1. Co₂Mo₂W (I4mm): DFT-PBEsol atomic volume 13 Å³ per atom